Calculations on the ligand transfer F* + SiCl3(CH3) → Cl* + SiFCl2(CH3), which hands Cl to a top In atom (originally bonded to 3 O and 3 F) on fluorinated In$_2$O$_3$(111) surface of the bixbyite phase at a F coverage of 3.4 nm⁻² (A = 1.78 nm² per surface cell) with r²SCAN+rVV10 yield a length of the new Cl-In bond in the product of 2.62 Å.